crystal; symmetry; case; method; remark; result; experimental value
ordered FeS₀.₅Se₀.₅; P4/nmm; Sb_Se center, under +1.5% of biaxial strain in the (001) plane, 25% Sb; rev-vdW-DF2; doubtful; lattice volume change on a per-atom basis 2.623 %; -
ordered Ga₀.₅Al₀.₅; R-3m; -; optB88-vdW; doubtful; density of states within about 0.4 eV of the Fermi energy 0.372 states/eV per atom; -
(110)-oriented OsRuAl₄ surface; C2/m; 11.8 Å film; LDA; -; E_vac − EF 4.5 eV; -
SnSSe; P-3m1; 2D sheet, 2 layers; HSE06@PBE; doubtful; EA 5.4 eV; -
W3SeS5; -; sheet; HSE06; doubtful; EA 3.9 eV; -
HfGeSi₄N₈; I-4; -; HSE06@PBE; -; "calculated maximum gap around the Fermi energy 3.860 eV; calculated E_LUMO − E_HOMO 3.860 eV"; -
rock-salt silver bromide; -; neutral V_Br center, 32-atom cell, Ag-rich; PET-OMat-S+D3(BJ) (machine-learned potential); -; formation enthalpy 0.7 eV; -
lonsdaleite (carbon); -; (0001) surface, 12.5 Å film, hydrogen-capped; PBEsol; -; ionisation energy 3.2 eV; -
CdZnS2; P3m1; (11-20) surface, 5.9 Å film; PBE+D3; -; ionisation energy 6.1 eV; -
TeSe₅; P1; -; PBE; -; "calculated maximum gap around the Fermi energy 0.709 eV; calculated E_LUMO − E_HOMO 0.709 eV"; -
(001)-oriented CaBi₂ surface; Cmcm; 6.8 Å film; LDA; -; density of states within about 0.2 eV of the Fermi energy 1.004 states/eV per atom; -
ordered Ge₀.₅Si₄.₅C₂; Cm; As_Si center (site 4 of 9), 1 in 18; r2SCAN; -; "lattice parameter along the a axis 14.98 Å; lattice constant b 3.417 Å; unit-cell edge length c 8.472 Å; mean shortest interatomic distance from the doping site 1.997 Å; lattice volume change on a per-atom basis 0.416 %"; -
ordered Sn₀.₂₅Ge₀.₇₅; C2/m; -; PBEsol; -; "lattice parameter along the a axis 13.87 Å; lattice constant b 4.147 Å; unit-cell edge length c 7.268 Å; density 5.430 g/cm^3; avg. NN distance rNN 2.519 Å; interaxial angle β in the conventional cell 99.93 degrees"; -
(111)-oriented RhAl₃ surface; Pm-3m; 8.9 Å film; SevenNet-l3i5 (machine-learned potential); -; surface energy γ 0.6 J/m²; -
PbSi3GeC5; R3m; -; PET-OMat-S (machine-learned potential); -; volume per atom 12 Å3/atom; -
SrZrPd2Sb2; R3m; -; PBEsol; -; B0 74 GPa; -
ordered Si₀.₅Ge₀.₅; C2/c; -; PBEsol; -; volume per atom 19 Å3/atom; -
ordered PtGe₀.₅Si₀.₅; Pmn2₁; -; PBEsol; -; enthalpy of formation -0.6 eV/atom; -
ordered BaSe₀.₂₅S₀.₇₅; Pm-3m; -; PBEsol+D3; -; volume per atom 32 Å3/atom; -
(010)-oriented ordered Ga₀.₇₅Al₀.₂₅N surface; Cm; 4.8 Å film; PBE; -; calculated E_gap 1.4 eV; Ga0.75Al0.25N (alloy): optical gap = 4.2 eV (film, nanostructure, 10 K, approximate absorption edge, waveguide layer in GaN quantum dot heterostructure, photoluminescence excitation)
CrSn2; -; (0001) film, about 7 Å thick, with Mo for the outermost Cr; PBE; -; calculated E_gap 0.0 eV; -
GaAl3O6; R3; Hg substituting for Ga, 1 in 4; PET-OMat-S (machine-learned potential); -; energy of substitution 6.1 eV; -
NaLiBi2O6; R32; -; mBJ; doubtful; hole effective mass (harmonic mean over directions) 3.667 m₀; -
GeSi2; P3m1; Ga substituting for Si (next to 3 Ge and 1 Si), 1 in 16; PBEsol; -; energy of substitution 0.4 eV; -